{"formula": "Sn4Pd15Ta", "sg": "P4/mmm", "xc": "DFT (r2SCAN)", "reflectance (450 nm) [%]": 59, "reflectance (550 nm) [%]": 64, "reflectance (633 nm) [%]": 67, "reflectance (650 nm) [%]": 67}
{"formula": "Al3Co2Y", "sg": "Cmcm", "xc": "DFT (r2SCAN)", "resistivity times mean free path along worst axis [×10⁻¹⁶ Ω m²]": 20.2}